- BiSbSe₂Te, 2D slab: DFT (LDA) ionization potential (IP) 5.75 eV